Calculated properties

When the (11-20) surface of Li2Zn2PAs (R3m) (8.3 Å film) is calculated with hybrid DFT (HSE06), the electron affinity is 2.56 eV. When a neutral Ga vacancy (site 2 of 4) in Ga6SbBi5 (Pmm2) (24-atom cell) is calculated with DFT (r2SCAN), the electronic density of states near the Fermi level (within about 0.4 eV) is 0.340 states/eV per atom. We ran DFT (LDA) on a neutral Se vacancy (next to 2 Bi and 1 Sb) in a sheet of BiSbSe2Te (20-atom cell, from the pure elements) and found that its defect formation enthalpy ΔHf is 1.29 eV. Experimentally, bulk MgCl2 (R-3m) has a band gap of 9.2 eV. We ran PBE0@PBE on a freestanding sheet of beta-MgCl2 (P-3m1) (thickness of 3 layers) and found that its computed E_gap is 7.91 eV. When a sheet of GeBi2Te4 (R3m) (2 layers) is calculated with rSCAN (remark: doubtful), the electron affinity is 4.23 eV. When ordered W0.5Mo0.5N(11-20) surface (P3m1) (t_film = 5.8 Å) is calculated with r²SCAN+rVV10 (remark: doubtful: the gap is so narrow that the bands may be crossed or inverted), the computed lowest direct bandgap is 0.154 eV. When Al3 B2 Ga1 In6 Sb12 (P1) is calculated with DFT (PBE) (remark: doubtful: it includes the strain energy of another functional's geometry), the E_form is 0.06 eV per atom. We ran r²SCAN+rVV10 on a freestanding sheet of Cd1 Cl4 Ni1 (C2/m) (1 layer thick) and found that its largest atomic spin magnetic moment is 1.627 μ_B.